DFT results

r2SCAN+rVV10 run on clean GaN(10-10), etch step *Ga + *NH2 + HBr(g) → *Ga-Br + NH3(g) (HBr turning NH2 into NH3; once the site has reacted with 2 HBr), 0.99 nm² surface cell finished: length of the newly formed Ga–Br bond in the product = 2.42 Å